DFT results

crystal, space group, system, method, remark, depth of the valence band maximum below the vacuum level in semilocal DFT [eV], χ (semilocal DFT) [eV]
Li2ZnSnS4(100), "I-4, tetragonal", against: ZnS, r2SCAN+rVV10, a learned potential puts a cut that couldn't be used 0.12 J/m² lower, 7.13, 4.46
α-VO(SO4), P4/n, (001) surface, r2SCAN+rVV10, -, 7.45, 5.85
La2AlO3N(110), "I4mm, tetragonal", -, r2SCAN, -, 4.77, 3.16
Rb5Na2Ag8V5O20, I-4, "(120) surface, against: CdTe", r2SCAN+rVV10, -, 5.38, 3.48